DFT results

Al12CoNi2 (C2/m, #12); r2SCAN-L (remark: doubtful: it includes the strain energy of another functional's geometry); formation energy -0.20 eV per atom
PbCdSn2S4 (Pm, #6); DFT-LDA (remark: doubtful: it includes the strain energy of another functional's geometry); formation energy -0.54 eV per atom
ZrTi3Pd12 (P-3m1); optB88-vdW (remark: doubtful: it includes the strain energy of another functional's geometry); formation energy -0.68 eV per atom
RhPt2Bi4 (C2/m, #12); r2SCAN meta-GGA; formation energy -0.25 eV per atom
Zr2VN3 (Immm, #71); GGA-PBEsol; formation energy -1.63 eV per atom
FeAs4 (C2/m, #12); rev-vdW-DF2 (remark: doubtful: it includes the strain energy of another functional's geometry); formation energy -0.11 eV per atom
Co2VSiGe (Cmcm); r2SCAN meta-GGA; formation energy -0.10 eV per atom
LaY3Hf3 (Amm2, #38); GGA-PBEsol; formation energy 0.14 eV per atom